Y<sub>9</sub>Zn<sub>2</sub>Ga [Cmmm] / PBEsol / formation energy from the elements: -0.21 eV/atom
2H-WS<sub>2</sub>, substitutional Mn impurity at the W site (Mn<sub>W</sub>), 1 in every 8 substituted / r2SCAN+rVV10 / total spin magnetic moment of the cell: 1 μ_B / largest single-site spin moment (m<sub>max</sub>): 1.865 μ_B
InGa<sub>5</sub>Al<sub>2</sub>N<sub>8</sub> [C222], neutral Ga vacancy defect (Vac<sub>Ga</sub>) (site 2 of 3), 32-atom simulation cell / r2SCAN+rVV10 (remark: doubtful) / calculated largest eigenvalue gap in the neighborhood of the Fermi level: 1.107 eV
SrCaAg<sub>2</sub> [Pmma] / r2SCAN+D4+SOC / electronic DOS in a window of about ±0.4 eV centered on the Fermi energy: 0.544 states/eV per atom